Formula & Space group & System & Functional & Remark & Result \\
\hline
(010)-oriented W2Ti2C3 surface & C2/m, No. 12 & 7.6 Å slab & r2SCAN+SOC & - & density of states within about 0.2 eV of the Fermi energy 0.556 states/eV per atom \\
MnNiSTe & R3m & neutral Mn-on-Te antisite, 28-atom cell, from the pure elements & LDA & doubtful: it includes the strain energy of another functional's geometry & ΔEf 2.62 eV \\
TiSn3NbS10 & P3m1 & neutral S vacancy (site 1 of 10), 45-atom cell & rVV10 & - & density of states within about 0.4 eV of the Fermi energy 0.277 states/eV per atom \\
(001)-oriented InNaSi2O6 pyroxene surface & - & 10.3 Å slab & PBEsol & - & specific surface energy 1.23 J/m² \\
CdZrF6 & Fm-3m & (001) surface, 12.7 Å film & HSEsol & - & calculated Eg 7.49 eV \\
ordered Sn0.25Ge0.75 & Cm, No. 8 & substitutional Bi impurity at the Ge site (BiGe) (site 10 of 12), 1-in-36 replacement & optB88-vdW & - & density of states within about 0.4 eV of the Fermi energy 0.132 states/eV per atom \\
ScMnS2 & P4/mmm & - & PBEsol+DMFT & - & largest local d moment surviving at long times in the paramagnet 4.131 μB; largest instantaneous d-shell magnetic moment 4.194 μB \\
Ti5C4N & R-3m, No. 166 & substitutional Cl impurity at the C site (ClC) (site 2 of 2), 1-in-16 replacement & PET-MAD-S 1.6 (machine-learned potential) & - & substitution energy E_sub 0.64 eV \\